First-principles data

| Formula | Space group | Case | Functional | Remark | Result |
|---|---|---|---|---|---|
| ZnMgSe2 | No. 8 | vanadium at the Mg position, crystallographic site 2a located at 0.25, 0, 0.74 | r²SCAN+rVV10 with HSE06 band edges | - | N_unpaired (q = +1) 2; N_unpaired (q = 0) 3 |
| Ga2BaSi2O8 | No. 15 | native O interstitial | HSE06 | - | (2+/1+) double donor level above the valence band 0.28 eV; (2+/1+) double donor level below the conduction band 5.72 eV; (1+/0) donor level above the valence band 1.46 eV; (1+/0) donor level below the conduction band 4.54 eV; (0/1-) acceptor level above the valence band 3.30 eV; (0/1-) acceptor level below the conduction band 2.70 eV |
| tetragonal Heusler FeRh2Sb | - | (001) face, terminated by a half-occupied layer of FeSb, with 2 Rh beneath | r²SCAN | - | surface energy per unit area 1.44 J/m2 |
| Ca6GaN5 | P63/mcm | interstitial H | DD-RSH-CAM | - | (1+/0) donor level above the valence band 2.07 eV; (1+/0) donor level below the conduction band 0.03 eV |
| Ti5B6 | Cmmm | (021) surface, ending in Ti over Ti and B | r²SCAN | - | work function Φ 2.92 eV |
| Ti3HfO8 | No. 2 | Ti on the Hf site | HSE06 | - | (2+/0) transition level above the valence band 0.91 eV; (2+/0) transition level below the conduction band 3.15 eV |
| Si2CN4 | No. 41 | - | r²SCAN with HSE06 band edges | only lower bounds | depth of the n-type pinning level below EC 0.85 eV |
| RuSnTe | No. 14 | (010) face, Sn-terminated, with Te beneath, from the bulk band edges | r²SCAN | - | ionization energy 5.05 eV |
| RuPuB2 | No. 62 | (101) face, Ru-terminated, with 2 Pu beneath | r²SCAN | - | work function Φ 2.64 eV |
| GaCaGe | No. 194 | (10-14) face, Ga-terminated, with Ge, Ge, Ga and 4 Ca beneath | r²SCAN | - | scalar surface stress ½ Tr f (positive if tensile) 1.1 N/m |
| AlPtSr2 | No. 160 | - | r²SCAN+rVV10 | - | total DOS at the Fermi energy calculated with SOC 0.82 per eV per atom |
| SrCuSb | P63/mmc | Sr on Cu's site, in the growth that favours it most | r²SCAN+rVV10 with HSE06 band edges | - | defect formation energy ΔHD,q (q = +1, EF = EV) 2.91 eV; defect formation energy ΔHD,q (q = 0, EF = EV) 3.28 eV |
| LiNb3O8 | P21/c | (10-1) surface, ending in 4 O over Nb | r²SCAN | - | surface energy per unit area 1.05 J/m2 |
| alpha-Al2O3 | No. 167 | complex of H in an interstitial position and Cl at the O position | PBE0 | - | binding energy of the complex ((Cl_O–H_i)^{2+} formed from Cl_O^{1+} + H_i^{1+}, isolated defects minus complex) 0.28 eV; binding energy of the complex ((Cl_O–H_i)^{0} formed from Cl_O^{1+} + H_i^{1-}, isolated defects minus complex) 0.85 eV |
| Sc0.25Cr0.75N | No. 225 | configurationally random alloy | r²SCAN | - | mean atomic volume 9.5 A^3/atom |
| NiK2O2 | No. 139 | (001) face, K-terminated, with O beneath, from the bulk band edges | HSE06 | - | electron affinity χ 0.39 eV |
| Ir2Zr | No. 227 | (331) face, terminated by a half-occupied layer of Ir, with Zr beneath | r²SCAN | - | work function Φ 3.98 eV |
| ZnCa2N2 | No. 139 | (110) face, ZnCa2N2-terminated, with ZnCa2N2 beneath, from the bulk band edges | r²SCAN | - | electron affinity χ 2.61 eV |
| orthorhombic ZnSb | Pbca | (010) surface, ending in Zn over Sb | r²SCAN | - | surface energy per unit area 0.42 J/m2 |
| β-Mg2P2O7 | - | native Mg interstitial, in the growth environment that most promotes this defect | r²SCAN with HSE06 band edges | further charges may be stable | defect formation energy ΔHD,q (q = +2, EF = EV) -4.70 eV; defect formation energy ΔHD,q (q = 0, EF = EV) 5.18 eV |
| TiZr3O8 | No. 121 | - | r²SCAN with HSE06 band edges | only lower bounds | depth of the n-type pinning level below EC 0.64 eV |
| HfO2 | No. 29 | complex of Y at the Hf position and Ti at the Hf position | HSE06 | the host may rearrange around Ti_Hf–Y_Hf(+1); shallow levels aren't counted | maximum stable charge 1 e |
| α-quartz SiO2 | - | complex of Li in an interstitial position and Mg at the Si position | HSE06 | - | net spin moment at charge 0 1 μ_B; net spin moment at charge -1 0 μ_B |
| Ru2EuSi2 | No. 139 | (101) face, Eu-terminated, with Ru beneath | r²SCAN | - | work function Φ 2.63 eV |